Formula  Space group  System  Method  Remark  Result
RuSi  Pm-3m, no. 221  Va_Ru center  RPBE + transition-state theory with r²SCAN vibrations  the same calculation in r2SCAN missed its lab check on diffusion in compounds  lg D of the migrating defect, D in cm² s⁻¹, 300 °C -30.1
Ni2Si  Pnma  Si vacancy  r²SCAN + transition-state theory with r²SCAN vibrations  this method missed its lab check on diffusion in compounds; a lower path may exist  log10 D_d ∥ a (defect diffusivity in cm²/s, T = 300 °C) -20.0
Zr4Al3  P6/mmm, no. 191  Va_Al center  r²SCAN + transition-state theory with r²SCAN vibrations  this method missed its lab check on diffusion in compounds  log10 of the defect diffusivity in the basal plane in cm²/s at 300 °C -12.4
the Si adatom on Si-terminated MnP-type IrSi(011)  -  ideal cut, lowest-energy termination  r²SCAN + transition-state theory with r²SCAN vibrations  this method missed its lab check on pure metals' adatoms; the perfect crystal would probably distort at 0 K; the crystal distorts easily, so it may depend on the cell  log10 D_defect (cm²/s) at 300 °C, ∥ [100] -15.0